DFT results

beta-InSe, substitutional lead impurity at the indium site (Pb_In), 1 in 16 by PBE+D3 (remark: doubtful: it includes the strain energy of another functional's geometry) -> ΔE_sub 1.1 eV
SnGeSi4 (P-1), neutral Sn vacancy, 36-atom cell, from the pure elements by GGA-PBE (remark: doubtful: it includes the strain energy of another functional's geometry) -> defect formation energy 3.0 eV